Pt2AgAu [R3m] | DFT-r2SCAN (remark: metallic, and in good metals electrons carry most of the heat) | K/μ 3.68 | P-wave velocity VP 3.83 km s⁻¹ | shear-wave speed cs 1.71 km s⁻¹ | mean acoustic wave velocity 1.93 km s⁻¹ | θ_Debye 227 K | glass limit of κ_lat 0.63 W/(m·K)
Hf4Al2CN [P-3m1] | DFT-r2SCAN | principal component of the electric field gradient at the nitrogen site -0.31 ×10²¹ V/m² | asymmetry parameter of the electric field gradient at N 0.00 | N NQCC (absolute value) 0.152 MHz | N NQR frequency ν_NQR (highest line) 0.114 MHz
LiEuLuS3 [C2/m] | DFT-HSE06 | calculated VBM–CBM gap 0.93 eV
Mo2Fe3Si [P63/mmc] | DFT-r2SCAN | total magnetic moment per atom 1.23 Bohr magnetons per atom